crystal	system	method	remark	0 K thermochemical threshold energy [eV]
gas-phase dissociative ionization e⁻ + SiH(NsBu2) → Si(NsBu2) + H⁺ + 2 e⁻	-	PBE0-D3(BJ)//ωB97X-D3(BJ)	not checked against measurements	16.71
gas-phase ion-pair formation e⁻ + Mo(NtBu)2(NH2) → Mo(NtBu)2⁺ + NH2⁻ + e⁻	-	r2SCAN-D4//ωB97X-D3(BJ)	not checked against measurements	9.54
the gas-phase ion-pair formation e⁻ + BOF → BO⁺ + F⁻ + e⁻	-	CCSD(T)//ωB97X-D3(BJ)	not checked against measurements	16.52
gas-phase DI channel e⁻ + GaF2I → 2e⁻ + GaFI⁺ + F	-	B2GP-PLYP-D3(BJ)//ωB97X-D3(BJ)	not checked against measurements	13.15
gas-phase dissociative electron attachment e⁻ + Fe(C2Me2)(CO)3 → Fe(C2Me2)(CO)2⁻ + CO	C2Me2: 2-butyne	r2SCAN-D4//ωB97X-D3(BJ)	not checked against measurements; the double hybrid and the other functionals disagree	0.06
gas-phase dissociative electron attachment e⁻ + SiH3(OMe) → SiH3⁻ + OCH3	-	PBE0-D3(BJ)//ωB97X-D3(BJ)	not checked against measurements	3.08
gas-phase dissociative electron attachment e⁻ + BH(NEt2) → B(NEt2) + H⁻	-	r2SCAN-D4//ωB97X-D3(BJ)	not checked against measurements	2.56
gas-phase dissociative ionization e⁻ + Ti(NH2)(NMe2) → Ti(NMe2)⁺ + NH2 + 2 e⁻	-	B2GP-PLYP-D3(BJ)//ωB97X-D3(BJ)	not checked against measurements; a structure keeps a stray imaginary mode; an electronic state is unsure	9.99
fragmentation of gaseous PO(OH)2 into PO(OH) and OH⁻ upon electron capture	-	r2SCAN-D4//ωB97X-D3(BJ)	not checked against measurements	0.98
gas-phase DEA channel Ge(NH2)4 + e⁻ → Ge(NH2)3⁻ + NH2	-	CCSD(T)//ωB97X-D3(BJ)	not checked against measurements	2.30
PH + F⁺ + 2e⁻ channel in the electron ionization of gas-phase PHF	-	B2GP-PLYP-D3(BJ)//ωB97X-D3(BJ)	not checked against measurements	22.01
the gas-phase ion-pair formation e⁻ + GaH3(SMe2) → GaH2(SMe2)⁺ + H⁻ + e⁻	-	ωB97M-V//ωB97X-D3(BJ)	not checked against measurements	8.24
dissociation of an isolated MoBr2 molecule into MoBr and Br⁻ upon capture of a free electron	-	ωB97M-V//ωB97X-D3(BJ)	not checked against measurements	-0.01
gas-phase reaction e + Sn(O2CH)2 → Sn(O2CH) + O2CH⁺ + 2e with rearrangement of the cation	-	PBE0-D3(BJ)//ωB97X-D3(BJ)	not checked against measurements	11.72
the gas-phase ion-pair formation e⁻ + SiCl2BrI → SiCl2I⁺ + Br⁻ + e⁻	-	ωB97M-V//ωB97X-D3(BJ)	not checked against measurements	8.09
gas-phase dissociative ionization e⁻ + MeOH → CH2OH⁺ + H + 2 e⁻	parent molecule: methanol	CCSD(T)//ωB97X-D3(BJ)	-	11.58
the gas-phase ion-pair formation e⁻ + TeHEt → TeH⁻ + C2H5⁺ + e⁻	-	r2SCAN-D4//ωB97X-D3(BJ)	not checked against measurements	8.23
MoCl2Br + Br⁺ + 2e⁻ channel in the electron ionization of gas-phase MoCl2Br2	-	PBE0-D3(BJ)//ωB97X-D3(BJ)	not checked against measurements	14.61
Cl atom elimination from SbFCl2 upon gas-phase electron capture to leave the SbFCl⁻ anion	-	PBE0-D3(BJ)//ωB97X-D3(BJ)	not checked against measurements; a ground state's spin is unsure	1.90
gas-phase dissociative electron attachment e⁻ + TeH(OMe) → Te(OMe)⁻ + H	-	B2GP-PLYP-D3(BJ)//ωB97X-D3(BJ)	not checked against measurements	0.70
the gas-phase dissociative ionization e⁻ + AlHF → AlF + H⁺ + 2 e⁻	-	B2GP-PLYP-D3(BJ)//ωB97X-D3(BJ)	not checked against measurements	14.95
dissociation of an isolated IrO2F2 molecule into IrO2F and F⁻ upon capture of a free electron	-	B2GP-PLYP-D3(BJ)//ωB97X-D3(BJ)	not checked against measurements; spin-contaminated	-1.71
gas-phase DI channel e⁻ + MoO2ClBr → 2e⁻ + MoO2Cl⁺ + Br	-	ωB97M-V//ωB97X-D3(BJ)	not checked against measurements	12.83
the gas-phase ion-pair formation e⁻ + AlCl2(NC4H8) → AlCl2⁻ + NC4H8⁺ (rearranged) + e⁻	ligand: pyrrolidino	r2SCAN-D4//ωB97X-D3(BJ)	not checked against measurements	6.94